r²SCAN on r²SCAN+rVV10 geometries predicts that one CO molecule in hydrogenated amorphous carbon (a-C:H) with 36% H (modelled as C96H54) (at one cell's lowest site, centred 2.9 Å from the nearest atom of the undisturbed glass, closest contact C to H 2.68 Å) (remark: not checked against measurements; the glass is a bond-switching model; for the intact gas, which may also react with the glass) has an E(host + dissolved gas) − E(host) − E(free gas) of -0.12 eV. RPBE on rescaled r²SCAN geometries gives the bound vacancy–boron pair in iridium [Fm-3m] (5 iridium atoms adjacent to B, counting the energy to form the vacancy, referenced to rhombohedral α-boron) (remark: not checked against measurements) a solution energy without ZPE correction of 1.32 eV. PBE0-D3(BJ) on r²SCAN+rVV10 geometries gives one NH3 molecule in phosphosilicate glass (PSG) with P:Si = 1:8 (Si32P4O74 model) (lowest-energy interstitial site of one cell, centre 2.41 Å from the nearest pristine host atom, shortest contact with the host H···O 1.80 Å) (remark: not checked against measurements; the glass is a bond-switching model) an E(host + dissolved gas) − E(host) − E(free gas) of -0.68 eV. RPBE on r²SCAN geometries predicts that an Hf atom inserted into amorphous Ta4N5 (initial guess: largest voids, structure relaxed, mean across sites) (remark: not checked against measurements; a learned potential made the glass; the glass settled further at some sites) has an insertion energy relative to bulk Hf of -0.96 eV. r²SCAN gives an Ru atom inserted into amorphous In2O3 (in the 0 charge state, mean over the most stable site of each cell) (remark: not checked against measurements; a learned potential made the glass; charge or spin leaves the guest in some cells) an insertion energy relative to bulk Ru of 0.82 eV and a solution energy (atomic Ru reference) of -5.46 eV. RPBE on r²SCAN geometries gives silicon in an interstitial position (Si(i)) in titanium diboride [P6/mmm] (remark: not checked against measurements; may not be converged with the cell's size; it pushes an atom of B off its site) an E_sol(Si) vs. bulk Si of 8.12 eV. r²SCAN+rVV10 on r²SCAN geometries predicts that Tl interstitial in hydrogenated amorphous silicon nitride (a-SiN:H, 20 at.% H) (charge q = +1, EF − E_VBM = Eg/2, mean of the per-cell minimum-energy sites) (remark: not checked against measurements; the glass is a bond-switching model; the guest binds to a flaw of the glass in some cells) has an insertion energy relative to bulk Tl of 0.75 eV and a solution energy (atomic Tl reference) of -1.61 eV. r²SCAN predicts that ruthenium substituting for tantalum (RuTa) in Ta4N3 [I4/mmm] (ordered alloy, preferred inequivalent site, μ upper bounds from elemental references or spontaneous vacancy formation, without competing compounds) (remark: not checked against measurements) has a solution energy of Ru under Ta-rich conditions, relative to bulk Ru of 1.92 eV and a solution energy of Ru under N-rich conditions, relative to bulk Ru of 1.64 eV. PBE0-D3(BJ) on r²SCAN+rVV10 geometries gives one triplet O2 molecule in Si44N62H26 supercell representing amorphous SiN:H with 20 at% H (lowest-energy interstitial site of one cell, centre 3.02 Å from the nearest pristine host atom, shortest contact with the host O···H 2.55 Å) (remark: not checked against measurements; the glass is a bond-switching model; the search can miss sites where the gas takes an electron or reacts) an E(host + dissolved gas) − E(host) − E(free gas) of -0.28 eV. rev-vdW-DF2 on r²SCAN+rVV10 geometries gives one Ar atom in low-k organosilicate glass (SiCOH) with a 1:1 CH3:Si ratio (Si22C22O33H66 supercell) (lowest-energy interstitial site of one cell, centre 2.22 Å from the nearest pristine host atom, shortest contact with the host Ar···H 2.74 Å) (remark: not checked against measurements; the glass is a bond-switching model) an E(host + dissolved gas) − E(host) − E(free gas) of -0.13 eV. PBEsol on r²SCAN geometries predicts that interstitial Na in WSi2 [I4/mmm] (remark: not checked against measurements; may not be converged with the cell's size; it pushes an atom of Si off its site) has an E_sol(Na) vs. bulk Na of 8.24 eV. rev-vdW-DF2 on r²SCAN+rVV10 geometries gives one He atom in non-crystalline SiBCN with 8 atom % H (represented by Si28B24N54C8H10) (lowest-energy interstitial site of one cell, centre 2.6 Å from the nearest pristine host atom, shortest contact with the host He···H 2.60 Å) (remark: not checked against measurements; the glass is a bond-switching model) an E(host + dissolved gas) − E(host) − E(free gas) of -0.05 eV. DD-PBE0 on r²SCAN geometries predicts that an extra Ga atom in amorphous SiOₓ with x = 1.5 (charge +1, Fermi level at mid-gap, mean over cells' lowest sites) (remark: not checked against measurements; the glass is a bond-switching model) has a solution energy (atomic Ga reference) of -1.01 eV. r²SCAN+rVV10 on r²SCAN geometries predicts that an K atom inserted into amorphous AlN (charge q = +1, EF − E_VBM = Eg/2, mean of the per-cell minimum-energy sites) (remark: not checked against measurements; a learned potential made the glass; the glass settled further in some cells) has an insertion energy relative to bulk K of 0.86 eV and a solution energy (atomic K reference) of -0.06 eV. RPBE on r²SCAN geometries gives cobalt substituting for vanadium (Co(V)) in divanadium nitride [P-31m] (remark: not checked against measurements) a defect formation energy of dissolved Co, chemical potentials fixed by bulk Co and bulk V of 1.90 eV. optB86b-vdW on r²SCAN geometries gives ruthenium substituting for carbon (RuC) in ditantalum carbide [P-3m1] (rich limits from the elemental reference phases or the onset of spontaneous vacancy formation, neglecting secondary compound phases) (remark: not checked against measurements) a solution energy of Ru under Ta-rich conditions, relative to bulk Ru of 4.97 eV and a solution energy of Ru under C-rich conditions, relative to bulk Ru of 6.96 eV. r²SCAN on r²SCAN+rVV10 geometries predicts that one Cl2 molecule in organosilica glass (SiCOH) with Si:CH3 = 3:2 (model composition Si27C18O45H54) (lowest-energy interstitial site of one cell, centre 2.29 Å from the nearest pristine host atom, shortest contact with the host Cl···O 2.71 Å) (remark: not checked against measurements; the glass is a bond-switching model; for the intact gas, which may also react with the glass) has an E(host + dissolved gas) − E(host) − E(free gas) of -0.14 eV. r²SCAN predicts that an Al atom inserted into amorphous Na2Si2O5 (charge q = +3, EF − E_VBM = Eg/2, mean of the per-cell minimum-energy sites) (remark: not checked against measurements; a learned potential made the glass) has an insertion energy relative to bulk Al of -3.51 eV and a solution energy (atomic Al reference) of -7.10 eV. r²SCAN gives molybdenum substituting for niobium (MoNb) in niobium mononitride [P-6m2] (remark: not checked against measurements) a defect formation energy of dissolved Mo, chemical potentials fixed by bulk Mo and bulk Nb of 1.32 eV. optB86b-vdW on r²SCAN geometries gives copper in an interstitial position (Cu(i)) in hafnium monocarbide [Fm-3m] (remark: not checked against measurements) an E_sol(Cu) vs. bulk Cu of 5.58 eV. r²SCAN predicts that one additional Ga atom in normal-density a-SiO2 (bond-switching model) (charge q = +2, EF − E_VBM = Eg/2, mean of the per-cell minimum-energy sites) (remark: not checked against measurements; the glass is a bond-switching model) has an insertion energy relative to bulk Ga of 4.04 eV and a solution energy (atomic Ga reference) of 1.20 eV. r²SCAN+rVV10 gives one CH4 molecule in Si30C10O55H30 model of organosilicate glass (SiCOH) with a methyl-to-silicon ratio of 1:3 (lowest-energy site in one cell, centered 2.52 Å from the nearest atom of the pristine glass, shortest H–H contact 2.38 Å) (remark: not checked against measurements; the glass is a bond-switching model) an E(host + dissolved gas) − E(host) − E(free gas) of -0.29 eV and a zero-point vibrational energy (ZPVE) correction to the solution energy of 0.04 eV. DD-PBE0 on r²SCAN geometries gives an extra Ru atom in amorphous Si3N4 (charge +4, Fermi level at mid-gap, mean over cells' lowest sites) (remark: not checked against measurements; a learned potential made the glass; charge or spin leaves the guest in some cells; an electronic state is unsure; the guest binds to a flaw of the glass in some cells) a solution energy (atomic Ru reference) of 2.27 eV. r²SCAN gives the bound N–vacancy pair, with the vacancy on the Ru site, in ruthenium monoaluminide [Pm-3m] (N coordinated by 2 Al and 3 Ru, vacancy formation energy included, N from NH3 releasing H2, removed Ru referenced to elemental Ru) (remark: not checked against measurements) a solution energy without ZPE correction of 2.90 eV and a heat of solution with zero-point correction of 2.50 eV. PBEsol on r²SCAN geometries predicts that an Tl atom inserted into amorphous Si3N4 (charge q = +2, EF − E_VBM = Eg/2, mean of the per-cell minimum-energy sites) (remark: not checked against measurements; a learned potential made the glass; charge or spin leaves the guest in some cells; the guest binds to a flaw of the glass in some cells; the glass settled further in some cells) has an insertion energy relative to bulk Tl of 3.09 eV and a solution energy (atomic Tl reference) of 0.71 eV. r²SCAN gives a single Ru interstitial in amorphous SiOₓ, x = 1.5 (charge q = +2, EF − E_VBM = Eg/2, mean of the per-cell minimum-energy sites) (remark: not checked against measurements; the glass is a bond-switching model; the glass settled further in some cells) an insertion energy relative to bulk Ru of 4.50 eV and a solution energy (atomic Ru reference) of -1.77 eV. PBEsol on r²SCAN geometries gives an Ag atom inserted into amorphous Ta4N (initial guess: largest voids, structure relaxed, mean across sites) (remark: not checked against measurements; a learned potential made the glass) an insertion energy relative to bulk Ag of 0.85 eV. HSE06 on r²SCAN geometries gives an Zn atom inserted into amorphous LaAlO3 (charge q = +2, EF − E_VBM = Eg/2, mean of the per-cell minimum-energy sites) (remark: not checked against measurements; a learned potential made the glass) a solution energy (atomic Zn reference) of -1.64 eV. r²SCAN+rVV10 on rescaled r²SCAN geometries gives bromine in an interstitial position (Br(i)) in molybdenum [Im-3m] (most stable configuration, Br chemical potential from HBr (reactant) and H2 (product)) (remark: not checked against measurements; the small cell strains the interstitial, raising its energy) a solution energy without ZPE correction of 9.08 eV and a dissolution energy with r2SCAN zero-point correction of 9.11 eV. r²SCAN predicts that ruthenium substituting for silicon (RuSi) in pentatitanium trisilicide [P6_3/mcm] (rich limits from the elemental reference phases or the onset of spontaneous vacancy formation, neglecting secondary compound phases) (remark: not checked against measurements) has a solution energy of Ru under Ti-rich conditions, relative to bulk Ru of -0.37 eV and a solution energy of Ru under Si-rich conditions, relative to bulk Ru of 1.80 eV. RPBE on rescaled r²SCAN geometries gives hydrogen in an interstitial position (H(i)) in vanadium mononitride [P-6m2] (H absorbed from H2 gas into its preferred site, coordinated to 3 V and 6 N) (remark: not checked against measurements) a solution energy without ZPE correction of 1.07 eV and a dissolution energy with r2SCAN zero-point correction of 1.24 eV. r²SCAN gives copper substituting for nitrogen (CuN) in dimolybdenum nitride [I4_1/amd] (rich limits from the elemental reference phases or the onset of spontaneous vacancy formation, neglecting secondary compound phases) (remark: not checked against measurements; the host's order may not be its lowest; the perfect host can distort, which makes this less sure) a solution energy of Cu under Mo-rich conditions, relative to bulk Cu of 4.23 eV and a solution energy of Cu under N-rich conditions, relative to bulk Cu of 4.27 eV.